zinc blende gallium arsenide (F-43m), defect pair of a N-on-As substitution and a vacant As site, N↑ − N↓ equivalent to 1 μB at q = 0 and 0 μB at q = -1, higher-lying local minimum at q = 0
functional: HISS
remark: one charge is never the lowest (negative U); one vibration describes it poorly; such barriers missed their lab check, and real ones can be far lower
classical electron trapping barrier from configuration-coordinate potential energy curves, defect charge 0 before capture: 0.07 eV
E_b (Marcus), electron capture, q = 0: 0.00 eV
nonradiative hole capture barrier in the Marcus approximation, charge state -1 before capture: 0.04 eV

beta-gallium oxide, defect pair of a Hf-on-Ga substitution and a vacant O site, on an Ga site with 6 O neighbours (mean 2.00 Å) and an O site with 4 Ga neighbours (mean 2.01 Å), total moment 1 μB at q = +2 and 0 μB at q = +1, metastable geometry at q = +2 and +1
functional: HISS
remark: one charge is never the lowest (negative U); the pair isn't bound at some charges; from an extrapolated curve; such barriers missed their lab check, and real ones can be far lower
classical electron trapping barrier from configuration-coordinate potential energy curves, defect charge +2 before capture: 0.25 eV

hexagonal lanthanum oxide (P-3m1), Ni-on-La substitution, overall spin moment 3 μB when the defect charge is 0, 2 μB when it is -1
functional: DD-r²SCAN
remark: from an extrapolated curve; such barriers missed their lab check, and real ones can be far lower
classical electron trapping barrier from configuration-coordinate potential energy curves, defect charge 0 before capture: 1.32 eV

β-silicon nitride, defect pair of a P-on-Si substitution and a vacant N site, at the N site with 3 Si neighbors (average distance 1.74 Å), spin moment 0 μB in the -2 charge state and 1 μB in the -3 charge state
functional: HSE06 hybrid DFT
remark: it has rearranged away from the named sites; such barriers missed their lab check, and real ones can be far lower
classical electron trapping barrier from configuration-coordinate potential energy curves, defect charge -2 before capture: 0.01 eV
E_b (Marcus), electron capture, q = -2: 0.01 eV

monoclinic zirconia (P21/c), Se-on-O substitution, on O bonded to 3 Zr at 2.09 Å on average, magnetization 0 μB per cell at charge +4 and 1 μB per cell at charge +3, not the lowest-energy form at charge +4
functional: r2SCAN meta-GGA
remark: it has rearranged away from the named sites; one charge is never the lowest (negative U); such barriers missed their lab check, and real ones can be far lower
classical electron trapping barrier from configuration-coordinate potential energy curves, defect charge +4 before capture: 0.96 eV
E_b (Marcus), electron capture, q = +4: 0.28 eV

α-gallium nitride, defect pair of a S-on-N substitution and a Sn-on-Ga substitution, N↑ − N↓ equivalent to 0 μB at q = +2 and 1 μB at q = +1, higher-lying local minimum at q = +2
functional: HSE06 hybrid DFT
remark: the pair isn't bound at some charges; from an extrapolated curve; such barriers missed their lab check, and real ones can be far lower
classical electron trapping barrier from configuration-coordinate potential energy curves, defect charge +2 before capture: 0.08 eV
E_b (Marcus), electron capture, q = +2: 0.10 eV
nonradiative hole capture barrier in the Marcus approximation, charge state +1 before capture: 1.57 eV

HfZrO4 (HZO) (Pc), vacant Hf site, overall spin moment 0 μB when the defect charge is 0, 1 μB when it is -1
functional: HISS
remark: the same atoms are lower as another defect; a lower electronic state was found; the carrier changes its orbital on the way; one vibration describes it poorly; the host also self-traps holes; such barriers missed their lab check, and real ones can be far lower
classical hole capture barrier at charge -1 from the configuration coordinate diagram: 0.41 eV
nonradiative hole capture barrier in the Marcus approximation, charge state -1 before capture: 0.18 eV

alpha-quartz silica (P3221), defect pair of a Ge-on-Si substitution and a Na interstitial defect, N↑ − N↓ equivalent to 0 μB at q = +1 and 1 μB at q = 0, higher-lying local minimum at q = +1
functional: r2SCAN meta-GGA
remark: one charge is never the lowest (negative U); one vibration describes it poorly; from an extrapolated curve; such barriers missed their lab check, and real ones can be far lower
classical electron trapping barrier from configuration-coordinate potential energy curves, defect charge +1 before capture: 0.12 eV
E_b (Marcus), electron capture, q = +1: 0.07 eV
nonradiative hole capture barrier in the Marcus approximation, charge state 0 before capture: 0.31 eV